DFT results

Q: What does r2SCAN+rVV10 give for the reaction Hf-O + H2O → Hf-OH + H-O of one molecule with one Hf-O bond in HfO₂ (amorphous) (single representative site, initially r(Hf–O) = 2.48 Å, 7 O on the attacked Hf, 3 Hf on the leaving O, angles to the bond 96°/138°, transition state) (remark: a learned potential made the glass; other bonds change too)?
A: The imaginary normal-mode frequency with the remainder of the glass matrix immobilized is 115 cm^-1, the Hf···O separation of the attacked centre and the leaving atom is 3.04 Å, the Hf···O separation of the attacked centre and the guest molecule's O is 2.71 Å, the distance between the O of the molecule and the transferred H is 1.11 Å and the distance d(O–H) between the leaving and transferred atoms is 1.41 Å.

Task: estimate the r2SCAN+rVV10 result for the reaction Si-O + HF → Si-F + H-O of one molecule with one Si-O bond in organosilicate glass (SiCOH) with 25% of the bridging O atoms replaced by CH₂ (Si₃₂C₁₆O₄₈H₃₂ supercell) (at one 1.62 Å bond picked for a low product, with the attacked Si bonded to 4 O, and the leaving O to 2 Si at an angle of 162° to the bond, at the transition state) (remark: the glass is a bond-switching model).
Answer: imaginary normal-mode frequency with the remainder of the glass matrix immobilized 316 cm^-1, Si···O separation of the attacked centre and the leaving atom 1.80 Å, Si···F separation of the attacked centre and the guest molecule's F 1.97 Å, distance between the F of the molecule and the transferred H 1.28 Å and distance d(O–H) between the leaving and transferred atoms 1.10 Å

Q: What does r2SCAN+rVV10 give for the reaction Si-O + HF → Si-F + H-O of one molecule with one Si-O bond in SiOₓ (amorphous, x = 1.75, cell formula Si₄₀O₇₀) (saddle-point geometry for one typical bond, originally r(Si–O) = 1.62 Å, θ(Si–O–Si) = 135°, CN(attacked Si) = 4 O, CN(leaving O) = 2 Si) (remark: the glass is a bond-switching model; the attacked bond doesn't fully break; a higher saddle may lie on the way)?
A: The imaginary normal-mode frequency with the remainder of the glass matrix immobilized is 240 cm^-1, the Si···O separation of the attacked centre and the leaving atom is 1.78 Å, the Si···F separation of the attacked centre and the guest molecule's F is 1.96 Å, the distance between the F of the molecule and the transferred H is 1.40 Å and the distance d(O–H) between the leaving and transferred atoms is 1.06 Å.

Task: estimate the r2SCAN+rVV10 result for the reaction Hf-N + H2O → Hf-OH + H-N of one molecule with one Hf-N bond in Hf₂Si₂O₅N₂ (amorphous) (at one 2.01 Å bond picked for a low transition state, with the attacked Hf bonded to 3 O and 2 N, and the leaving N to 4 Hf at angles of 96°, 103° and 151° to the bond, at the transition state) (remark: a learned potential made the glass; other bonds change too; the attacked bond doesn't fully break).
Answer: imaginary normal-mode frequency with the remainder of the glass matrix immobilized 690 cm^-1, Hf···N separation of the attacked centre and the leaving atom 2.07 Å, Hf···O separation of the attacked centre and the guest molecule's O 2.50 Å, distance between the O of the molecule and the transferred H 1.14 Å and distance d(N–H) between the leaving and transferred atoms 1.47 Å

Task: estimate the r2SCAN+rVV10 result for the reaction Si-C + H2O → Si-OH + H-C of one molecule with one Si-C bond in hydrogenated amorphous silicon carbon nitride (SiCN:H) with 39 at.% H (model composition Si₃₆N₂₂C₂₈H₅₄) (transition state of attack on Si bonded to 2 N and 2 C, at one 1.92 Å bond chosen for a low-energy TS, the leaving C linked to 1 H and 3 Si with angles of 93°, 102° and 146° to that bond) (remark: the glass is a bond-switching model).
Answer: imaginary normal-mode frequency with the remainder of the glass matrix immobilized 748 cm^-1, Si···C separation of the attacked centre and the leaving atom 2.23 Å, Si···O separation of the attacked centre and the guest molecule's O 1.94 Å, distance between the O of the molecule and the transferred H 1.10 Å and distance d(C–H) between the leaving and transferred atoms 1.50 Å

Task: estimate the r2SCAN+rVV10 result for the reaction B-N + HF → B-F + H-N of one molecule with one B-N bond in trigonally bonded (sp²) a-BN (single representative site, initially r(B–N) = 1.46 Å, 3 N on the attacked B, 3 B on the leaving N, angles to the bond 121°/129°, transition state) (remark: the glass is a bond-switching model).
Answer: imaginary normal-mode frequency with the remainder of the glass matrix immobilized 1024 cm^-1, B···N separation of the attacked centre and the leaving atom 1.58 Å, B···F separation of the attacked centre and the guest molecule's F 1.76 Å, distance between the F of the molecule and the transferred H 1.14 Å and distance d(N–H) between the leaving and transferred atoms 1.35 Å

Q: What does r2SCAN+rVV10 give for the reaction Si-N + H2 → Si-H + H-N of one molecule with one Si-N bond in amorphous SiBCN with 8% H (modelled as Si28B24N54C8H10) (at one 1.97 Å bond picked for a low transition state, with the attacked Si bonded to 4 N, and the leaving N to 1 B and 3 Si at angles of 82°, 106° and 126° to the bond, at the transition state) (remark: the glass is a bond-switching model)?
A: The imaginary normal-mode frequency with the remainder of the glass matrix immobilized is 382 cm^-1, the Si···N separation of the attacked centre and the leaving atom is 2.80 Å, the Si–H attack distance (target atom to the attacking atom of the molecule) is 2.10 Å, the d(H_attacking–H_transferred) is 0.78 Å and the distance d(N–H) between the leaving and transferred atoms is 1.97 Å.

Q: What does r2SCAN+rVV10 give for the reaction Si-O + H2 → Si-H + H-O of one molecule with one Si-O bond in organosilicate glass (SiCOH) with CH3/Si = 2/3 (Si₂₇C₁₈O₄₅H₅₄ model) (at the saddle point for cleaving one typical 1.64 Å bond of a 134° Si–O–Si bridge, attacked Si center with 3 O and 1 C ligands, leaving O linked to 2 Si) (remark: the glass is a bond-switching model)?
A: The imaginary normal-mode frequency with the remainder of the glass matrix immobilized is 437 cm^-1, the Si···O separation of the attacked centre and the leaving atom is 1.92 Å, the Si–H attack distance (target atom to the attacking atom of the molecule) is 1.65 Å, the d(H_attacking–H_transferred) is 1.25 Å and the distance d(O–H) between the leaving and transferred atoms is 1.07 Å.

Task: estimate the r2SCAN+rVV10 result for the reaction Si-H + HF → Si-F + H2 of one molecule with one Si-H bond in amorphous hydrogenated silicon-rich nitride (SiN:H) with 13 atomic percent hydrogen (simulation cell Si₅₂N₅₆H₁₆) (at one 1.48 Å bond picked as typical, with the attacked Si bonded to 1 H, 2 N and 1 Si, and the leaving H to 1 Si, at the transition state) (remark: the glass is a bond-switching model).
Answer: imaginary normal-mode frequency with the remainder of the glass matrix immobilized 664 cm^-1, Si···H separation of the attacked centre and the leaving atom 1.64 Å, Si···F separation of the attacked centre and the guest molecule's F 2.11 Å, distance between the F of the molecule and the transferred H 1.20 Å and distance between the leaving H and the transferred H 0.95 Å

Q: What does r2SCAN+rVV10 give for the reaction Si-N + H2 → Si-H + H-N of one molecule with one Si-N bond in amorphous SiN:H network in which H makes up 20% of the atoms (Si₄₄N₆₂H₂₆ cell) (single representative site, initially r(Si–N) = 1.71 Å, 4 N on the attacked Si, 3 Si on the leaving N, angles to the bond 117°/126°, transition state) (remark: the glass is a bond-switching model; the attacked bond doesn't fully break)?
A: The imaginary normal-mode frequency with the remainder of the glass matrix immobilized is 1021 cm^-1, the Si···N separation of the attacked centre and the leaving atom is 1.84 Å, the Si–H attack distance (target atom to the attacking atom of the molecule) is 1.66 Å, the d(H_attacking–H_transferred) is 1.17 Å and the distance d(N–H) between the leaving and transferred atoms is 1.18 Å.

Q: What does r2SCAN+rVV10 give for the reaction Si-H + H2O → Si-OH + H2 of one molecule with one Si-H bond in hydrogenated amorphous silicon carbon nitride (SiCN:H) with 21 at.% H (model composition Si₄₆N₃₂C₂₆H₂₈) (at one 1.46 Å bond picked as typical, with the attacked Si bonded to 1 H and 3 N, and the leaving H to 1 Si, at the transition state) (remark: the glass is a bond-switching model)?
A: The imaginary normal-mode frequency with the remainder of the glass matrix immobilized is 1147 cm^-1, the Si···H separation of the attacked centre and the leaving atom is 1.67 Å, the Si···O separation of the attacked centre and the guest molecule's O is 1.83 Å, the distance between the O of the molecule and the transferred H is 1.33 Å and the distance between the leaving H and the transferred H is 0.97 Å.

Task: estimate the r2SCAN+rVV10 result for the reaction Si-O + H2 → Si-H + H-O of one molecule with one Si-O bond in phosphorus-doped oxide (PSG) with 1 P per 8 Si (Si₃₂P₄O₇₄ cell) (saddle-point geometry for one typical bond, originally r(Si–O) = 1.62 Å, θ(Si–O–Si) = 148°, CN(attacked Si) = 4 O, CN(leaving O) = 2 Si) (remark: the glass is a bond-switching model).
Answer: imaginary normal-mode frequency with the remainder of the glass matrix immobilized 671 cm^-1, Si···O separation of the attacked centre and the leaving atom 1.92 Å, Si–H attack distance (target atom to the attacking atom of the molecule) 1.64 Å, d(H_attacking–H_transferred) 1.18 Å and distance d(O–H) between the leaving and transferred atoms 1.10 Å

Q: What does r2SCAN+rVV10 give for the reaction Y-O + H2O → Y-OH + H-O of one molecule with one Y-O bond in Y₂Si₂O₇ (amorphous) (at one 2.19 Å bond picked as typical, with the attacked Y bonded to 7 O, and the leaving O to 1 Si and 2 Y at angles of 108° and 141° to the bond, at the transition state) (remark: a learned potential made the glass; other bonds change too; the attacked bond doesn't fully break)?
A: The imaginary normal-mode frequency with the remainder of the glass matrix immobilized is 426 cm^-1, the Y···O separation of the attacked centre and the leaving atom is 2.32 Å, the Y···O separation of the attacked centre and the guest molecule's O is 2.70 Å, the distance between the O of the molecule and the transferred H is 1.33 Å and the distance d(O–H) between the leaving and transferred atoms is 1.11 Å.

Task: estimate the r2SCAN+rVV10 result for the reaction Si-O + NH3 → Si-NH2 + H-O of one molecule with one Si-O bond in organosilicate glass (SiCOH) with CH3/Si = 1 (Si₂₂C₂₂O₃₃H₆₆ model) (at the saddle point for cleaving one typical 1.62 Å bond of a 150° Si–O–Si bridge, attacked Si center with 3 O and 1 C ligands, leaving O linked to 2 Si) (remark: the glass is a bond-switching model).
Answer: imaginary normal-mode frequency with the remainder of the glass matrix immobilized 223 cm^-1, Si···O separation of the attacked centre and the leaving atom 2.24 Å, Si···N separation of the attacked centre and the guest molecule's N 1.87 Å, distance between the N of the molecule and the transferred H 1.10 Å and distance d(O–H) between the leaving and transferred atoms 1.49 Å

Q: What does r2SCAN+rVV10 give for the reaction Al-O + HF → Al-F + H-O of one molecule with one Al-O bond in amorphous Al2SiO5 (at one 1.72 Å bond picked for a low transition state, with the attacked Al bonded to 4 O, and the leaving O to 1 Si and 1 Al at an angle of 121° to the bond, at the transition state) (remark: a learned potential made the glass; the attacked bond doesn't fully break)?
A: The imaginary normal-mode frequency with the remainder of the glass matrix immobilized is 124 cm^-1, the Al···O separation of the attacked centre and the leaving atom is 1.79 Å, the Al···F separation of the attacked centre and the guest molecule's F is 2.07 Å, the distance between the F of the molecule and the transferred H is 1.05 Å and the distance d(O–H) between the leaving and transferred atoms is 1.39 Å.

Task: estimate the r2SCAN+rVV10 result for the reaction Si-Si + HF → Si-F + H-Si of one molecule with one Si-Si bond in a-Si:H with C_H = 10 at.% (simulation cell: H₁₂Si₁₀₈) (at one 2.45 Å bond picked for a low transition state, with the attacked Si bonded to 4 Si, and the leaving Si to 4 Si at angles of 102°, 114° and 118° to the bond, at the transition state) (remark: a learned potential made the glass; other bonds change too; the highest of 4 saddles; a higher saddle may lie on the way).
Answer: imaginary normal-mode frequency with the remainder of the glass matrix immobilized 1006 cm^-1, distance d between the Si at the site of attack and the leaving Si 2.43 Å, Si···F separation of the attacked centre and the guest molecule's F 2.85 Å, distance between the F of the molecule and the transferred H 1.35 Å and distance d(Si–H) between the leaving and transferred atoms 3.36 Å

Task: estimate the r2SCAN+rVV10 result for the reaction P=O + H2O → P(OH)-OH of one molecule with one P=O bond in BPSG with an atomic ratio B:P:Si = 3:2:14 (modeled as Si₂₈B₆P₄O₇₅) (at one 1.46 Å bond picked for a low transition state, with the attacked P bonded to 4 O, and the double bond's O to 1 P, at the transition state) (remark: the glass is a bond-switching model; other bonds change too; a higher saddle may lie on the way).
Answer: imaginary normal-mode frequency with the remainder of the glass matrix immobilized 619 cm^-1, distance from the attacked P to the double bond's O 1.52 Å, P···O separation of the attacked centre and the guest molecule's O 2.61 Å, distance between the O of the molecule and the transferred H 1.31 Å and distance from the double bond's O to the transferred H 1.16 Å

Q: What does r2SCAN+rVV10 give for the reaction Si-N + HF → Si-F + H-N of one molecule with one Si-N bond in Si₃N₄ (amorphous) (at the saddle point for one 1.78 Å bond chosen for a low-lying saddle, Si under attack bound to 4 N, departing N bound to 3 Si at 116° and 125° from the bond) (remark: a learned potential made the glass; the attacked bond doesn't fully break)?
A: The imaginary normal-mode frequency with the remainder of the glass matrix immobilized is 215 cm^-1, the Si···N separation of the attacked centre and the leaving atom is 1.85 Å, the Si···F separation of the attacked centre and the guest molecule's F is 2.72 Å, the distance between the F of the molecule and the transferred H is 1.20 Å and the distance d(N–H) between the leaving and transferred atoms is 1.23 Å.

Task: estimate the r2SCAN+rVV10 result for the reaction Si-O + NH3 → Si-NH2 + H-O of one molecule with one Si-O bond in amorphous SiO2 of ordinary density, built by bond switching (at one 1.61 Å bond picked as typical, with the attacked Si bonded to 4 O, and the leaving O to 2 Si at an angle of 146° to the bond, at the transition state) (remark: the glass is a bond-switching model).
Answer: imaginary normal-mode frequency with the remainder of the glass matrix immobilized 481 cm^-1, Si···O separation of the attacked centre and the leaving atom 2.19 Å, Si···N separation of the attacked centre and the guest molecule's N 1.80 Å, distance between the N of the molecule and the transferred H 1.36 Å and distance d(O–H) between the leaving and transferred atoms 1.12 Å

Q: What does r2SCAN+rVV10 give for the reaction Si-CH3 + H2O → Si-OH + CH4 of one molecule with one Si-CH3 bond in amorphous organosilicate dielectric (SiCOH) averaging 0.33 methyl groups per silicon atom (simulated as Si₃₀C₁₀O₅₅H₃₀) (at one 1.83 Å bond picked as typical, with the attacked Si bonded to O at 1.61, O at 1.62, O at 1.64 and C at 1.83 Å, and the leaving C to 3 H and 1 Si at angles of 110°, 111° and 112° to the bond, at the transition state) (remark: the glass is a bond-switching model)?
A: The imaginary normal-mode frequency with the remainder of the glass matrix immobilized is 1181 cm^-1, the Si···C separation of the attacked centre and the leaving atom is 2.18 Å, the Si···O separation of the attacked centre and the guest molecule's O is 1.83 Å, the distance between the O of the molecule and the transferred H is 1.22 Å and the distance d(C–H) between the leaving and transferred atoms is 1.37 Å.

Task: estimate the r2SCAN+rVV10 result for the reaction Ge-S + HF → Ge-F + H-S of one molecule with one Ge-S bond in GeS₂ (amorphous) (transition state of the reaction at one 2.35 Å bond chosen for a low-energy saddle point, where the Ge under attack has 2 S neighbours and the leaving S has 2 Ge, its other bond lying at 83° to this one) (remark: a learned potential made the glass; the attacked bond doesn't fully break).
Answer: imaginary normal-mode frequency with the remainder of the glass matrix immobilized 408 cm^-1, Ge···S separation of the attacked centre and the leaving atom 2.56 Å, Ge···F separation of the attacked centre and the guest molecule's F 2.12 Å, distance between the F of the molecule and the transferred H 1.16 Å and distance d(S–H) between the leaving and transferred atoms 1.63 Å

Task: estimate the r2SCAN+rVV10 result for the reaction Si-C + HF → Si-F + H-C of one molecule with one Si-C bond in amorphous SiOCN (hydrogen content 11 at.%, cell composition Si₄₀O₄₀N₁₈C₁₀H₁₄) (at one 1.88 Å bond picked as typical, with the attacked Si bonded to 2 O, 1 N and 1 C, and the leaving C to 2 H and 2 Si at angles of 106°, 106° and 129° to the bond, at the transition state) (remark: the glass is a bond-switching model).
Answer: imaginary normal-mode frequency with the remainder of the glass matrix immobilized 613 cm^-1, Si···C separation of the attacked centre and the leaving atom 2.15 Å, Si···F separation of the attacked centre and the guest molecule's F 2.05 Å, distance between the F of the molecule and the transferred H 1.24 Å and distance d(C–H) between the leaving and transferred atoms 1.27 Å

Q: What does r2SCAN+rVV10 give for the reaction Ti-O + H2O → Ti-OH + H-O of one molecule with one Ti-O bond in SrTiO₃ (amorphous) (at one 1.96 Å bond picked for a low product, with the attacked Ti bonded to 5 O, and the leaving O to 2 Ti and 1 Sr at angles of 103° and 121° to the bond, at the transition state) (remark: a learned potential made the glass; other bonds change too; the attacked bond doesn't fully break)?
A: The imaginary normal-mode frequency with the remainder of the glass matrix immobilized is 763 cm^-1, the Ti···O separation of the attacked centre and the leaving atom is 2.14 Å, the Ti···O separation of the attacked centre and the guest molecule's O is 2.44 Å, the distance between the O of the molecule and the transferred H is 1.26 Å and the distance d(O–H) between the leaving and transferred atoms is 1.20 Å.

Q: What does r2SCAN+rVV10 give for the reaction Al-N + H2O → Al-OH + H-N of one molecule with one Al-N bond in amorphous Al3O3N (at one 1.87 Å bond picked for a low transition state, with the attacked Al bonded to 2 O and 2 N, and the leaving N to 4 Al at angles of 82°, 110° and 156° to the bond, at the transition state) (remark: a learned potential made the glass)?
A: The imaginary normal-mode frequency with the remainder of the glass matrix immobilized is 780 cm^-1, the Al···N separation of the attacked centre and the leaving atom is 2.13 Å, the Al···O separation of the attacked centre and the guest molecule's O is 1.93 Å, the distance between the O of the molecule and the transferred H is 1.17 Å and the distance d(N–H) between the leaving and transferred atoms is 1.35 Å.

Task: estimate the r2SCAN+rVV10 result for the reaction Si-O + HF → Si-F + H-O of one molecule with one Si-O bond in Si₄O₅N₂ (amorphous) (saddle-point configuration for one bond chosen for a low-lying TS, originally 1.64 Å long, with target Si attached to 3 O and 1 N and departing O to 2 Si at 125° relative to the bond) (remark: a learned potential made the glass; the attacked bond doesn't fully break).
Answer: imaginary normal-mode frequency with the remainder of the glass matrix immobilized 800 cm^-1, Si···O separation of the attacked centre and the leaving atom 1.79 Å, Si···F separation of the attacked centre and the guest molecule's F 1.90 Å, distance between the F of the molecule and the transferred H 1.13 Å and distance d(O–H) between the leaving and transferred atoms 1.30 Å

Task: estimate the r2SCAN+rVV10 result for the reaction Ta-O + H2O → Ta-OH + H-O of one molecule with one Ta-O bond in amorphous Ta2O5 (at one 1.85 Å bond picked for a low transition state, with the attacked Ta bonded to 5 O, and the leaving O to 2 Ta at an angle of 134° to the bond, at the transition state) (remark: a learned potential made the glass; other bonds change too; the attacked bond doesn't fully break; a higher saddle may lie on the way).
Answer: imaginary normal-mode frequency with the remainder of the glass matrix immobilized 964 cm^-1, Ta···O separation of the attacked centre and the leaving atom 1.96 Å, Ta···O separation of the attacked centre and the guest molecule's O 2.35 Å, distance between the O of the molecule and the transferred H 1.25 Å and distance d(O–H) between the leaving and transferred atoms 1.21 Å

Q: What does r2SCAN+rVV10 give for the reaction Si-F + HBr → Si-Br + HF of one molecule with one Si-F bond in fluorinated silica glass (SiOF) at 7 at.% F (simulated as Si₃₆F₈O₆₈) (at one 1.58 Å bond picked for a low transition state, with the attacked Si bonded to 1 F and 3 O, and the leaving F to 1 Si, at the transition state) (remark: the glass is a bond-switching model)?
A: The imaginary normal-mode frequency with the remainder of the glass matrix immobilized is 243 cm^-1, the Si···F separation of the attacked centre and the leaving atom is 1.86 Å, the Si···Br separation of the attacked centre and the guest molecule's Br is 2.59 Å, the distance between the Br of the molecule and the transferred H is 1.76 Å and the distance d(F–H) between the leaving and transferred atoms is 1.10 Å.

Task: estimate the r2SCAN+rVV10 result for the reaction La-O + NH3 → La-NH2 + H-O of one molecule with one La-O bond in amorphous LaAlO3 (at one 2.79 Å bond picked for a low transition state, with the attacked La bonded to 6 O, and the leaving O to 4 La at angles of 87°, 127° and 130° to the bond, at the transition state) (remark: a learned potential made the glass; other bonds change too; the attacked bond doesn't fully break).
Answer: imaginary normal-mode frequency with the remainder of the glass matrix immobilized 393 cm^-1, La···O separation of the attacked centre and the leaving atom 2.92 Å, La···N separation of the attacked centre and the guest molecule's N 2.95 Å, distance between the N of the molecule and the transferred H 1.33 Å and distance d(O–H) between the leaving and transferred atoms 1.16 Å

Task: estimate the r2SCAN+rVV10 result for the reaction Si-OH + HCl → Si-Cl + H2O of one molecule with one Si-OH bond in amorphous SiO₂ containing one OH for every six silicon atoms (simulated as Si₃₆O₇₅H₆) (at one 1.62 Å bond picked for a low product, with the attacked Si bonded to 4 O, and the leaving O to 1 H and 1 Si at an angle of 124° to the bond, at the transition state) (remark: the glass is a bond-switching model).
Answer: imaginary normal-mode frequency with the remainder of the glass matrix immobilized 71 cm^-1, Si···O separation of the attacked centre and the leaving atom 1.79 Å, Si···Cl separation of the attacked centre and the guest molecule's Cl 2.57 Å, distance between the Cl of the molecule and the transferred H 1.92 Å and distance d(O–H) between the leaving and transferred atoms 1.01 Å

Task: estimate the r2SCAN+rVV10 result for the reaction Si-H + H2O → Si-OH + H2 of one molecule with one Si-H bond in hydrogenated amorphous SiC with 42 atomic percent hydrogen (simulated as Si₄₀C₄₄H₆₀) (at one 1.49 Å bond picked for a low product, with the attacked Si bonded to 1 H and 3 C, and the leaving H to 1 Si, at the transition state) (remark: the glass is a bond-switching model).
Answer: imaginary normal-mode frequency with the remainder of the glass matrix immobilized 877 cm^-1, Si···H separation of the attacked centre and the leaving atom 1.74 Å, Si···O separation of the attacked centre and the guest molecule's O 1.92 Å, distance between the O of the molecule and the transferred H 1.09 Å and distance between the leaving H and the transferred H 1.18 Å

Q: What does r2SCAN+rVV10 give for the reaction Zn-O + H2O → Zn-OH + H-O of one molecule with one Zn-O bond in InGaZnO₄ (amorphous) (at one 1.89 Å bond picked as typical, with the attacked Zn bonded to 4 O, and the leaving O to 2 Ga and 1 Zn at angles of 114° and 128° to the bond, at the transition state) (remark: a learned potential made the glass; other bonds change too; the attacked bond doesn't fully break)?
A: The imaginary normal-mode frequency with the remainder of the glass matrix immobilized is 294 cm^-1, the Zn···O separation of the attacked centre and the leaving atom is 2.95 Å, the Zn···O separation of the attacked centre and the guest molecule's O is 1.97 Å, the distance between the O of the molecule and the transferred H is 1.66 Å and the distance d(O–H) between the leaving and transferred atoms is 0.98 Å.